First-principles data

| Crystal | Case | Functional | Remark | Result |
|---|---|---|---|---|
| (100) silicon with a 2×1 dimer reconstruction and every dimer atom singly F-terminated | etch step (*Si)2(*SiF)SiF → the surface without it + SiF2(g) (SiF2 leaving, with its neighbour's F; biaxially strained by +2%), lateral cell size: 1.23 nm² | r²SCAN+rVV10 | its k-points omit Γ, so the gap may be too wide | computed gap of the thin slab with its surface states (before the step) 1.39 eV |
| α-cristobalite SiO2(101) with a single-silanol surface concentration of 4.9 × 10¹⁴ cm⁻² | reaction O-B(OiPr)2* + H2O → O-B(OH)(OiPr)* + iPrOH (co-reactant's ligand exchange; following O-H* + B(OiPr)3 → O-B(OiPr)2* + iPrOH; the grafted B is bonded to one O of the surface), computational cell spanning 1.63 nm^2 | HSE06-D3(BJ)//r²SCAN+rVV10 | - | computed gap of the thin slab with its surface states (before the step) 6.89 eV; highest occupied level of the slab (before the step, relative to vacuum) -7.97 eV; lowest unoccupied level of the slab (before the step, relative to vacuum) -1.08 eV; computed gap of the thin slab with its surface states (at the transition state) 6.41 eV; computed gap of the thin slab with its surface states (after the step, with any gaseous product gone) 6.93 eV; highest occupied level of the slab (after the step, with any gaseous product gone, relative to vacuum) -8.36 eV |